{"compound": "Ir", "space_group": "Fm-3m", "system": "cleavage fracture on a (111) plane decorated with Si_Ir substitutional defects, 3.91 Si per nm² or 1 per 4 primitive cells of the plane, neutral cell, cut between atomic planes 2.22 Å apart", "method": "r2SCAN+rVV10 on r2SCAN geometries", "remark": "the same calculation in r2SCAN missed its lab check", "change in the relaxed work of separation per Si atom (its segregation energy from the crystal to the new surface, negative if it embrittles) [eV]": -0.72, "relative change in the relaxed work of separation (from the pure crystal's) [%]": -7.7}